We ran PBEsol on ScPt₂Zn in I4/mmm (-2.25% axial strain along [100] at fixed cross-section) and found that its lowest zone-center optical phonon frequency (negative if imaginary) is 108.7 cm^-1. When CsY2TlTe4 in P-6m2 is calculated with LDA, the bulk modulus B_0 is 37 GPa.